First-principles data

Crystal; Space group; System; Theory; Remark; Result; lab value
AlInAsSb; #156; neutral Al-on-Sb antisite defect, 36-atom supercell; HSE; doubtful; "net spin moment of the cell 0.500 μB; largest spin moment on one atom 0.096 μB"; -
Sn3Si4Ge7; #146; neutral Ge vacancy (site 2 of 3), vs. pure elements, 28 atoms/cell; BLYP; doubtful: a label or description may not fit the structure that was computed; defect formation energy 2.5 eV; -
ZnCdBa2O2S2(11-20) slab; #156; 8.2 Å thick layer; GGA-PBEsol; -; theoretical smallest direct gap 2.304 eV; -
SnTiSb(010) slab; #70; 12.1 Å thick layer; HSE; -; work function 4.0 eV; -
Sr2Zn2In5Ga; Amm2; -; GGA-PBEsol; -; "longitudinal speed of sound in a polycrystal 3.600 km/s; transverse speed of sound in a polycrystal 2.021 km/s; elastic Debye temperature 231.1 K"; -
Zr2SrBaAs4O16; #12; -; GGA-PBEsol; doubtful; mean electron mass 0.87 electron masses; -
Ni9MoTi2; #123; substitutional Ag on the Ni site (site 3 of 4), 1 of 36 replaced; GGA-PBEsol; -; substitution energy 1.8 eV; -
TiW4CN4; Amm2; neutral N vacancy (site 4 of 4), 50-atom cell, from the pure elements; MACE-MPA-0 (machine-learned potential); -; defect formation energy 2.9 eV; -
zinc-blende BP; F-43m; (110) surface, 19.2 Å film; r²SCAN; -; theoretical band gap 0.6 eV; bulk BP (adamantine, F-43m): band gap = 2.0 eV (300 K)
AlGa2In2As5; #119; -; HSE; -; theoretical band gap 1.1 eV; -
WCrMg6N8; #8; -; PET-OMat-S+D3(BJ) (machine-learned potential); -; "transverse speed of sound in a polycrystal 3.680 km/s; elastic Debye temperature 535.6 K"; -
Ni5Pt6Mn; #10; -; HSE; doubtful: it includes the strain energy of another functional's geometry; energy of formation -0.4 eV per atom; -